Pd8AuSn2 (Immm) by MVS → N(E) within ~0.4 eV of E_F 0.373 states/eV per atom
vanadium monoboride (VB) (Pnma, #62) by r2SCAN+SOC → heat of formation -0.91 eV/atom; vs experimental value: VB (Cmcm): formation enthalpy -138.49 kJ/mol, or -0.71768 eV/atom (298 K)
Ga3AlN2P2 (Amm2, #38), neutral Al-on-Ga antisite defect (site 2 of 2), 32-atom cell, from the pure elements by PBEsol → E_form -0.97 eV
Ga2Si2O7 (010) (P21/c, #14), 4.7 Å film by r²SCAN → EA 4.60 eV
Cu6InO8Cl (Fm-3m, #225), neutral In self-interstitial, 32-atom cell, from the pure elements by HSE06 (remark: doubtful: it includes the strain energy of another functional's geometry) → E_form -0.39 eV
TiW2 (Fd-3m, #227), Zr substituting for Ti, 1 in 8 by r2SCAN-L → N(E) within ~0.4 eV of E_F 0.518 states/eV per atom
Zn3Se2Te (010) (Cc, #9), 18.4 Å film by HSE12 (remark: doubtful: it includes the strain energy of another functional's geometry) → surface energy 0.31 J/m²
Sc4Bi2O (100) (I4/mmm, #139), 8.6 Å film by HSE06 (remark: doubtful: it includes the strain energy of another functional's geometry) → surface energy 0.90 J/m²